First-principles data

| Compound | Symmetry | System | Method | Remark | Result |
|---|---|---|---|---|---|
| PtGaAl4 | I41/amd | (110) surface, 8.4 Å film | DFT-LDA | doubtful: it includes the strain energy of another functional's geometry | specific surface energy 1.48 J/m2 |
| NbWMo2 (100) | No. 71 | film thickness 9.5 Å | HISS | - | work function φ 3.90 eV |
| In2BiSe4 | No. 74 | phosphorus on the selenium site (next to 1 Bi and 3 In), sublattice concentration 1/16 | r2SCAN meta-GGA | - | density of states within about 0.4 eV of the Fermi energy 0.210 states/eV per atom |
| TiPdSi (001) | No. 62 | film thickness 14.7 Å | r2SCAN meta-GGA | - | work function φ 3.93 eV |
| KLaS2 (11-20) | No. 166 | film thickness 10.6 Å | DFT-LDA | - | computed minimum vertical band gap 1.933 eV |
| RbNiC2N2Cl | I4/mmm | neutral Cl-on-N antisite, 28-atom cell | HSE06 hybrid DFT | - | computed widest band gap in the vicinity of the Fermi level 1.303 eV; computed HOMO-LUMO gap 1.303 eV; net spin magnetisation per cell 4 Bohr magnetons; largest atomic spin magnetic moment 1.725 Bohr magnetons |
| Ta10Nb | - | (001)-cut slab, ≈7-Å-thick layer, film plane {510} in the underlying cubic frame | WC | - | density of states within about 0.2 eV of the Fermi energy 1.005 states/eV per atom |
| RaSrCdSb2 | Cmc21 | (010) surface, 9.4 Å film | r2SCAN meta-GGA | - | ionization potential (IP) 2.48 eV |